Computed values

formula, method, nearest surface Ni distance from adsorbate Si [Å], nearest surface Ni distance from adsorbate N [Å], intra-adsorbate C–Si bond length [Å], intra-adsorbate Si–O bond length [Å], intra-adsorbate O–C bond length [Å], max. C-C bond length (adsorbate) [Å]
Si(CH3)(OCH(CH2N(CH3)2)(CH3)) adsorbed on Ni(111), rev-vdW-DF2, 2.22, 2.17, 1.89, 1.68, 1.42, 1.53